Calculated properties

r2SCAN+SOC gives a W_Ta center (7-fold site) in Ta3B4 [Immm, #71] (1-in-15 replacement) a mean density of states in a window of roughly ±0.4 eV centred on EF of 0.272 states/eV per atom.
r²SCAN predicts that an Al_Ga center in HfZr2Ga2 [P4/mbm, #127] (1-in-12 replacement) has a substitutional energy of 0.46 eV.
HSE06 predicts that Nb4Mo(110) surface [I4/m, #87] (10.3 Å slab) (remark: doubtful: it includes the strain energy of another functional's geometry) has an E_surf of 2.54 J/m².
PET-MAD-S 1.6 (machine-learned potential) predicts that MgPd6Ag5 [Cmmm, #65] has a B0 of 115 GPa.
optPBE-vdW predicts that a neutral Sr_i center in Sr2Pd4Sn3As [P-4m2, #115] (30-atom host supercell, chemical potentials taken from the elemental phases) (remark: doubtful: it includes the strain energy of another functional's geometry) has a defect formation enthalpy ΔHf of 2.59 eV.
r²SCAN gives a neutral V_Si center (site 3 of 5) in ordered RuGe0.125Si0.875 [P4/mmm, #123] (periodic cell with 32 atoms) a mean outward displacement of first-shell atoms from the defect site of 0.036 Å and a maximum atomic displacement in the host lattice of 0.099 Å.
vdW-DF-C09 gives N substituting for As in Ga4PAs2Sb [P-4m2] (1 in 8) (remark: doubtful: it includes the strain energy of another functional's geometry) a substitutional energy of 0.59 eV.
BEEF-vdW gives a Si_As center (site 1 of 3) in Pb2As3O6Br [P2_1/m, #11] (1-in-12 replacement) a theoretical widest gap in the density of states around EF of 1.562 eV and a theoretical energy gap between occupied and unoccupied states of 0.744 eV.
r2SCAN+D3(BJ) predicts that a Re_Cu center in Heusler TiCu2Al (1-in-16 replacement) has a mean density of states in a window of roughly ±0.4 eV centred on EF of 0.391 states/eV per atom.
PBEsol+SOC predicts that VNbO4(110) surface [C2/m, #12] (3.7 Å slab) has a mean density of states in a window of roughly ±0.2 eV centred on EF of 0.665 states/eV per atom, a max. atomic spin moment ms of 1.771 μ_B and a maximum on-site orbital magnetic moment (absolute value) of 0.082 μ_B.
r²SCAN predicts that Sn substituting for Ni (site 1 of 2) in BaNi4O8 [R-3m] (1 in 8) has a net spin magnetisation per cell of 3.999 μ_B and a max. atomic spin moment ms of 0.850 μ_B.
HSE06 predicts that CaAuAl(100) surface [P4/nmm, #129] (10.7 Å slab) (remark: doubtful: it includes the strain energy of another functional's geometry) has an E_surf of 0.95 J/m².
PBEsol predicts that ordered In0.6Ga0.4As0.8Sb0.2(010) surface [Cm, #8] (4.2 Å slab) has an E_surf of 0.46 J/m².
HSE06 gives the (100) surface of GdCu2Ge2 [I4/mmm] (8.1 Å film) a mean density of states in a window of roughly ±0.2 eV centred on EF of 0.374 states/eV per atom, an electron spin polarization in an energy window around EF of 26.26 % and a max. atomic spin moment ms of 7.255 μ_B.
r²SCAN predicts that a Nb_Ti center (site 1 of 2) in Cu2Ti3O8 [C2/m, #12] (1-in-6 replacement) (remark: not the ground state) has a net spin magnetisation per cell of 3 μ_B and a max. atomic spin moment ms of 0.582 μ_B.
HISS gives ScZrRuIn [P4mm, #99] a theoretical bandgap energy of 0.00 eV.
r2SCAN+rVV10 gives CaCu3Ir4O12 [Im-3] (remark: doubtful: the average over energy may be far from the value at the Fermi level itself, and can even change the other way) a mean density of states in a window of roughly ±0.4 eV centred on EF of 0.641 states/eV per atom.
WC predicts that a slab cut parallel to the (100) plane of Ag8Cu (~9 Å thick ({731} of the parent cubic lattice), outermost Ag replaced by Zn) has a theoretical bandgap energy of 0.00 eV.
r2SCAN-L gives WCoNi2 [I4/mmm] a mean density of states in a window of roughly ±0.2 eV centred on EF of 0.791 states/eV per atom and a ⟨vF⟩ of 2.668 10⁵ m/s.
vdW-DF3-opt2 gives Ta3MoSi2 [Fmm2, #42] a mean density of states in a window of roughly ±0.2 eV centred on EF of 0.792 states/eV per atom.
r2SCAN+D3(BJ)-ATM gives BaAu2GeSn [P4/nmm, #129] a mean density of states in a window of roughly ±0.4 eV centred on EF of 0.406 states/eV per atom.
BEEF-vdW gives the (11-20) surface of TiIr2RhAl4 [R-3m] (10.7 Å film) (remark: not the ground state) an electron work function of 4.76 eV.
HSE06 predicts that a Pb_Sn center in FrSnTe3 [P-1, #2] (1-in-6 replacement) (remark: doubtful: it includes the strain energy of another functional's geometry) has a substitutional energy of 0.48 eV.
r²SCAN predicts that a Cd_Al center (site 5 of 5) in Ag3Al5 [P4mm, #99] (1-in-20 replacement) has a mean density of states in a window of roughly ±0.4 eV centred on EF of 0.263 states/eV per atom.
optB88-vdW predicts that a neutral S interstitial in VSnS3Te [P3m1] (24-atom cell) has a mean density of states in a window of roughly ±0.4 eV centred on EF of 0.462 states/eV per atom, an electron spin polarization in an energy window around EF of 56.30 %, a net spin magnetisation per cell of 6.302 μ_B and a max. atomic spin moment ms of 1.582 μ_B.
HSE06 predicts that a neutral Cu_Ag center in AgCu5 [P4/mmm, #123] (supercell of 54 atoms, under silver-rich conditions) (remark: doubtful: it includes the strain energy of another functional's geometry) has a defect formation enthalpy ΔHf of -0.41 eV.
HSE06 gives Mn3AuN [Pm-3m] (remark: not the ground state) a max. atomic spin moment ms of 3.665 μ_B.
MS-B86bl gives a neutral Y interstitial in Y3Pd2 [P4/mbm] (30-atom cell) (remark: doubtful: a label or description may not fit the structure that was computed) a mean density of states in a window of roughly ±0.4 eV centred on EF of 0.920 states/eV per atom.
r²SCAN predicts that Sn3GeSi10 [R3m] has an a of 4.031 Å and a c lattice constant of 69.29 Å.
HSE06 gives the (11-20) surface of HfZrSbAs [P-3m1] (9.7 Å film) a theoretical bandgap energy of 0.00 eV.
PBEsol gives an Au_Cu center in SrCuGe [P4/nmm, #129] (1-in-8 replacement) a mean density of states in a window of roughly ±0.4 eV centred on EF of 0.508 states/eV per atom.
r²SCAN gives a Cd_Al center in paraelectric barium aluminate (1-in-12 replacement) an a of 5.248 Å, a c lattice constant of 8.974 Å, an average bond length at the dopant site (4 nearest neighbors) of 2.092 Å and a relative change in volume per atom of 2.635 %.